Computed values

When cubic ScVZn4 (#216) is calculated with r²SCAN, the plasma frequency ω_p is 4.24 eV, the RMS Fermi velocity is 5.75 ×10⁵ m/s, the λ × ρ_0 is 16.6 ×10⁻¹⁶ Ω m² and the current spin polarisation P is -61 %. When Ni2PdPtGe2 (P4mm) is calculated with r²SCAN, the plasma frequency ω_p is 3.48 eV, the RMS Fermi velocity is 6.14 ×10⁵ m/s, the λ × ρ_0 is 26.2 ×10⁻¹⁶ Ω m², the minimum plasma energy ħω_p is 3.13 eV, the ħω_p (max) is 3.64 eV and the product of bulk resistivity and mean free path (ρ_0λ) along the optimal axis is 23.8 ×10⁻¹⁶ Ω m². When HfZrP2 (P63mc) is calculated with r²SCAN, the plasma frequency ω_p is 3.22 eV, the RMS Fermi velocity is 4.97 ×10⁵ m/s, the λ × ρ_0 is 25.9 ×10⁻¹⁶ Ω m², the minimum plasma energy ħω_p is 2.42 eV, the ħω_p (max) is 3.56 eV and the product of bulk resistivity and mean free path (ρ_0λ) along the optimal axis is 22.1 ×10⁻¹⁶ Ω m². When cubic Er4RhIn (#216) is calculated with r²SCAN, the plasma frequency ω_p is 1.10 eV, the RMS Fermi velocity is 1.86 ×10⁵ m/s and the λ × ρ_0 is 81.6 ×10⁻¹⁶ Ω m². When Sr3InGe3 (C2/m) is calculated with r²SCAN, the plasma frequency ω_p is 1.10 eV, the RMS Fermi velocity is 2.80 ×10⁵ m/s, the λ × ρ_0 is 130 ×10⁻¹⁶ Ω m², the minimum plasma energy ħω_p is 0.90 eV, the ħω_p (max) is 1.39 eV and the product of bulk resistivity and mean free path (ρ_0λ) along the optimal axis is 92.8 ×10⁻¹⁶ Ω m². When rhombohedral Ba4Zn3 (#166) is calculated with r²SCAN, the plasma frequency ω_p is 2.91 eV, the RMS Fermi velocity is 3.62 ×10⁵ m/s, the λ × ρ_0 is 22.0 ×10⁻¹⁶ Ω m², the minimum plasma energy ħω_p is 2.80 eV, the ħω_p (max) is 2.97 eV and the product of bulk resistivity and mean free path (ρ_0λ) along the optimal axis is 21.3 ×10⁻¹⁶ Ω m². We ran r2SCAN+rVV10 on tetragonal La2YP3 (#139) and found that its plasma frequency ω_p is 0.65 eV, its RMS Fermi velocity is 3.36 ×10⁵ m/s, its λ × ρ_0 is 428 ×10⁻¹⁶ Ω m², its minimum plasma energy ħω_p is 0.64 eV, its ħω_p (max) is 0.66 eV and its product of bulk resistivity and mean free path (ρ_0λ) along the optimal axis is 406 ×10⁻¹⁶ Ω m². We ran r²SCAN on tetragonal LaNi4As3 (#123) and found that its plasma frequency ω_p is 4.12 eV, its RMS Fermi velocity is 3.65 ×10⁵ m/s, its λ × ρ_0 is 11.2 ×10⁻¹⁶ Ω m², its minimum plasma energy ħω_p is 3.28 eV, its ħω_p (max) is 4.49 eV and its product of bulk resistivity and mean free path (ρ_0λ) along the optimal axis is 9.36 ×10⁻¹⁶ Ω m².